Simulation summary

Q: What does DFT-r2SCAN give for platinum-site zinc in ScPtGe (space group Pnma) (1 in 8)?
A: The lattice constant a is 6.643 Å, the lattice constant b is 4.216 Å, the lattice constant c is 7.437 Å, the mean distance from the doped site to its 10 nearest neighbours is 2.845 Å and the change in volume per atom is 0.004 %.

Q: What does DFT-r2SCAN give for Ga5AlN6 (space group C222)?
A: The lattice constant a is 4.477 Å, the lattice constant b is 13.43 Å and the lattice constant c is 4.476 Å.

Q: What does DFT-r2SCAN give for Mo2Co2Ni3Si8 (space group R3m)?
A: The lattice constant a is 3.771 Å and the lattice constant c is 48.82 Å.

Q: What does DFT-r2SCAN give for Zn substituting for In in LaIn2Sn (space group P4/mmm) (1 in 16)?
A: The lattice constant a is 4.702 Å, the lattice constant c is 4.900 Å, the mean distance from the doped site to its 12 nearest neighbours is 3.324 Å and the change in volume per atom is -0.852 %.

Q: What does DFT-PBEsol give for manganese-site germanium in MnCo2Sn (space group Fm-3m) (1 in 8)?
A: The lattice constant a is 5.913 Å, the mean distance from the doped site to its 8 nearest neighbours is 2.510 Å and the change in volume per atom is 0.656 %.

Q: What does DFT-r2SCAN give for hafnium-site zirconium in HfPd4Al3 (space group R-3m) (1 in 4)?
A: The lattice constant a is 4.410 Å, the lattice constant c is 21.85 Å, the mean distance from the doped site to its 14 nearest neighbours is 2.940 Å and the change in volume per atom is 0.262 %.

Task: estimate the DFT-r2SCAN result for titanium-site tin (site 1 of 2) in Ti4BiN2S (space group P-6m2) (1 in 16).
Answer: lattice constant a 3.281 Å, lattice constant c 12.29 Å, mean distance from the doped site to its 3 nearest neighbours 2.547 Å and change in volume per atom 4.190 %

Task: estimate the DFT-PBEsol result for MgNiO3 (space group R-3).
Answer: lattice constant a 4.892 Å and lattice constant c 13.47 Å

Q: What does r²SCAN+D3(BJ) give for selenium-site bismuth (site 1 of 2) in Ga2SeS (space group Pmn2_1) (1 in 8)?
A: The lattice constant a is 3.647 Å, the lattice constant b is 16.23 Å, the lattice constant c is 6.405 Å, the mean distance from the doped site to its 3 nearest neighbours is 2.720 Å and the change in volume per atom is 2.482 %.

Q: What does DFT-PBEsol give for a (010) slab of TiV6Mo5 (about 13 Å thick ({110} on the underlying cubic axes))?
A: The lattice constant a is 4.298 Å, the lattice constant b is 6.081 Å, the mean distance to the nearest neighbour is 2.567 Å and the height between the outermost atoms is 10.71 Å.

Q: What does DFT-r2SCAN give for platinum-site palladium in MgTiIrPt (space group I-4m2) (1 in 8)?
A: The lattice constant a is 4.174 Å, the lattice constant c is 6.894 Å, the mean distance from the doped site to its 12 nearest neighbours is 2.787 Å and the change in volume per atom is 0.028 %.

Task: estimate the DFT-r2SCAN result for Ge substituting for As (site 4 of 4) in Ga7AlP4As4 (space group P3m1) (6.25% Ge).
Answer: lattice constant a 3.915 Å, lattice constant c 25.92 Å, mean distance from the doped site to its 4 nearest neighbours 2.420 Å and change in volume per atom 0.014 %